{"formula": "RhBiCl6", "sg": "C2", "xc": "r2SCAN+rVV10", "computed E_g [eV]": 1.6}